Simulation summary

With HSE06, we obtain for Fe_{In} in zincblende indium phosphide in F4̄3m (lowest-energy configuration for each charge state) an isotropic elastic dipole in charge state -1 with the Fermi level at the VBM (positive for lattice expansion) of -4.5 eV.